Simulation summary

Formula & Symmetry & Case & Functional & Remark & Result \\
\hline
WVO$_4$ & I4$_1$md & - & PBEsol+DMFT & - & maximum long-time d-shell magnetic moment in the paramagnetic phase 0.450 μB; maximum equal-time d-shell moment 1.608 μB; mass enhancement factor 1.426 \\
ScPdSb$_2$ & P4/nmm & - & GGA-PBEsol & - & ΔE$_f$ -0.7 eV atom⁻¹ \\
Fe3Pd & Immm & - & EAM (force field) & - & arithmetic mean of the Voigt and Reuss shear moduli 68.74 GPa; Hill-averaged Young's modulus 183.1 GPa; ν$_H$ 0.332; isotropic aggregate V$_P$ 5.435 km/s; transverse wave speed c$_T$ in a polycrystalline solid 2.726 km/s; Debye temperature from elastic constants 394.4 K \\
VMo$_3$S$_7$Se & P3m1 & in the TaMo$_3$S$_7$Se lattice & r²SCAN+D3(BJ) & - & near-Fermi-level density of states (DOS, window half-width ≈ 0.4 eV) 0.116 states/eV per atom; degree of spin polarisation around E$_F$ -36.44 %; maximum spin magnetic moment on a single atom 0.987 μB \\
BaMg$_2$Si$_2$O$_7$ & C2/c & ε_[100] = +2%, uniaxial & DD-r²SCANH & - & calculated bandgap energy 8.5 eV \\
C10H10Cl4N2Pt & C2/m & at 6 GPa & HSE06+D3(BJ) & - & calculated bandgap energy 2.1 eV \\
Ru3Ni & P4/mmm & - & rMS-RPBEl & - & calculated bandgap energy 0.0 eV \\
CaZn & Pnma & - & optPBE-vdW & - & ΔE$_f$ -0.3 eV atom⁻¹ \\
CdAlNO & Pmc2$_1$ & - & MACE-MPA-0 (machine-learned potential) & without LO-TO splitting & ω$_{max}$(Γ) 652 cm^-1 \\
Tl$_2$VSCl$_5$ & I4mm & +2% equibiaxial strain in (001) & r²SCAN & - & E(ε) − E(0) 1.199 meV/atom; avg. in-plane stress (+ = tension) 0.428 GPa \\
RuNi$_2$Pt$_2$Pd & P4/mmm & +1% equibiaxial strain in (001) & PET-OMat-S (machine-learned potential) & - & E(ε) − E(0) 2.151 meV/atom; avg. in-plane stress (+ = tension) 2.463 GPa \\
HfNb2NiSi4 & Pm & - & r²SCAN & - & calculated bandgap energy 0.0 eV \\
VF$_4$ & P2$_1$/c & ↑↓↑↓ spin stacking of (001) planes & r²SCAN & doubtful: it includes the strain energy of another functional's geometry & relative energy vs. FM start -9.19 meV per V atom \\
orthorhombic AgCNS & - & ε_[001] = +1%, uniaxial & GGA-PBEsol & - & average electron effective mass 0.63 m₀ \\
Au$_2$CuPbS$_4$ & I$\bar{4}$2m & - & r²SCAN & - & calculated bandgap energy 0.0 eV \\
Ag$_2$ZnSiSSe$_3$ & Cm & in the Ag$_2$CdSiSSe$_3$ lattice & HSE & doubtful & hole effective mass (harmonic mean over directions) 0.388 m₀ \\